Computed values

Crystal  Symmetry  experiment  Theory  Shear modulus of elasticity [GPa]  Young modulus [GPa]  Lateral contraction ratio ν  ρ [g cm⁻³]  Inverse volume compressibility [GPa]  A^U
orthorhombic ZrVMn  Imma, #74  -  r2SCAN meta-GGA  58.5  148  0.26  6.57  104  0.26
monoclinic Ba2Ni(BO3)2  C2/m, #12  -  r²SCAN+U  29.0  79.3  0.37  5.50  84.2  9.6
tetragonal Ba2LuO4  I4/mmm, #139  -  r2SCAN meta-GGA  46.7  121  0.29  6.96  96.8  0.17
cubic ZrPd3  Pm-3m, #221  -  r2SCAN meta-GGA  81.8  214  0.31  10.7  187  0.28
tetragonal PdInTaO6  P42nm, #102  -  r2SCAN meta-GGA  87.9  232  0.32  7.84  214  2.2
tetragonal CuInV4S8  I-4m2, #119  -  r2SCAN meta-GGA  41.5  108  0.31  4.12  92.4  0.33
Sm-type dysprosium  -  Dy (A3 (hcp), P63/mmc): Poisson's ratio 0.245; Dy (P63/mmc): shear modulus 25.4 GPa (low reliability), Young's modulus 63 GPa (293 K), bulk modulus 38.4 GPa (298 K, isothermal); Dy (hcp, P63/mmc): density 8.55 g/cm³ (293 K)  r2SCAN meta-GGA  28.1  68.7  0.22  8.45  41.2  0.24
GdRu2B2  Fddd  -  r2SCAN meta-GGA  59.0  160  0.36  8.78  188  0.91
monoclinic Cr2P5O16  P2/c, #13  -  r²SCAN+U  43.3  98.7  0.14  2.77  45.4  0.55
Ti3NbFe  C2/m  -  r2SCAN meta-GGA  44.6  120  0.34  6.18  126  0.60
hexagonal HfZrSnC  P63mc, #186  -  r2SCAN meta-GGA  89.8  222  0.24  9.39  142  0.07
Yb5Cu2Cd  I4/mcm  -  r2SCAN meta-GGA  17.9  46.6  0.30  8.87  38.4  0.36
rhombohedral Ta2V3Al  R-3m, #166  -  r2SCAN meta-GGA  77.4  205  0.32  9.96  192  0.43
Sc3CoAg2  Cmmm  -  r2SCAN meta-GGA  37.4  98.7  0.32  6.11  90.9  0.24
double perovskite Ca2InTaO6  -  -  r2SCAN meta-GGA  84.7  217  0.28  6.28  164  0.06
orthorhombic Y3MgIr2PdZn2  Amm2, #38  -  r2SCAN meta-GGA  35.0  94.5  0.35  8.60  104  0.74
trigonal Mg4CdTe5  P3m1, #156  -  r²SCAN+rVV10  12.8  34.5  0.35  4.18  39.2  0.20
BaV(SO4)2  R-3  -  r²SCAN+U  35.8  89.5  0.25  4.06  57.6  1.4
Mg(BF4)2  C2/m  -  r²SCAN+rVV10  12.2  30.5  0.25  2.66  15.7  3.9
orthorhombic V3Ni4Si4  Immm, #71  -  r2SCAN meta-GGA  102  255  0.26  6.08  173  0.15
monoclinic Mg3Zn4Ga2  C2/m, #12  -  r2SCAN meta-GGA  26.9  70.8  0.32  5.10  61.7  2.5
Ni8As  I4/mmm  -  r2SCAN meta-GGA  84.6  223  0.32  9.29  208  0.83
orthorhombic ZrCuGa  Imm2, #44  -  r2SCAN meta-GGA  78.2  196  0.25  7.59  131  0.17
rhombohedral La2Ge2Se  R-3m, #166  -  r²SCAN+rVV10  27.2  72.1  0.33  6.49  69.8  3.6